First-principles data

crystal; symmetry; method; bulk elastic modulus [GPa]
half-Heusler TiIrSb; -; HSE06; 173
Al1 As3 Bi1 Ga3; R3m, #160; PBEsol; 60
defect chalcopyrite MgGa2Se4; -; PET-MAD-S 1.6 (machine-learned potential); 37
Ca1 Ge1 In1; C2/m, #12; SevenNet-0 (machine-learned potential); 41
Au1 Ca1 P1; P63/mmc, #194; PBEsol; 78
BaZnTiSe4; P4/nbm; SevenNet-0 (machine-learned potential); 21
Al1 In1 N3 Sc1; P3m1, #156; PET-OMAD-S (machine-learned potential); 209
O9 Si4 Sr1; C2, #5; MACE-MPA-0 (machine-learned potential); 146